Simulation summary

Hf4S4SeTe3 in P3m1, No. 156, P substitutional on S (site 2 of 4), substitution level 1/12 by r²SCAN+D3(BJ) => N(E) within ~0.4 eV of EF 0.220 states/eV per atom
TaCoCuAl in P4mm, No. 99 by MACE-MPA-0 (machine-learned potential) => volume per atom 13 A^3/atom
BaLaNO in Pmc21, No. 26, neutral vacancy on the La sublattice, 32-atom supercell by r²SCAN0 (remark: doubtful: the run may have ended in a false, metastable or unconverged electronic or spin state) => calculated largest eigenvalue gap in the neighborhood of the Fermi level 0.758 eV, calculated HOMO-LUMO energy gap ΔEHL 0.000 eV
Al in I4/mmm, No. 139, substitutional vanadium, substitution level 1/36 by AM05 => N(E) within ~0.4 eV of EF 0.429 states/eV per atom